Calculated properties

Mg2BN2Cl in C2/c, No. 15 was studied in hybrid DFT (HSE06), where its calculated Eg^dir equals 5.22 eV. Si6P3H11 in P1, No. 1 was studied in hybrid DFT (HSE06), where its calculated Eg^dir equals 4.39 eV. Within hybrid DFT (HSE06), ordered PdSe0.75S0.25 in P42/nmc, No. 137 is found to have a calculated Eg^dir of 0.31 eV. ZnLi2SiS4 in I-4, No. 82 was studied in hybrid DFT (HSE06), where its calculated Eg^dir equals 4.57 eV, its density equals 2.51 g/cm^3 and its signed distance to the hull of all other phases (positive above) equals -24 meV per atom. Within DFT (r2SCAN), IrMgF7 in Imma, No. 74 is found to have a calculated Eg^dir of 0.85 eV. Within DFT (r2SCAN), SrRbBr3 in Pnma, No. 62 is found to have a calculated Eg^dir of 5.25 eV. Within DFT (r2SCAN), CuCsSe in P4/nmm, No. 129 is found to have a calculated Eg^dir of 0.89 eV. NaCuMnO4 in Pm was studied in r2SCAN+U, where its calculated Eg^dir equals 1.48 eV. rubidium orthovanadate (Rb3VO4) in I-42m, No. 121 was studied in hybrid DFT (HSE06), where its calculated Eg^dir equals 5.29 eV. Within hybrid DFT (HSE06), strontium lutetium oxide (SrLu2O4) in Cmcm, No. 63 is found to have a calculated Eg^dir of 4.85 eV, a density of 8.39 g/cm^3 and a signed distance to the hull of all other phases (positive above) of 32 meV per atom. Within r2SCAN+U, Co4ZnO5 in I-4m2, No. 119 is found to have a calculated Eg^dir of 1.55 eV. Within hybrid DFT (HSE06), lithium iodide (LiI) in P63/mmc, No. 194 is found to have a calculated Eg^dir of 5.27 eV. When LiI (rock salt, Fm-3m) is measured, the band gap is 6.1 eV (mostly low-temperature values).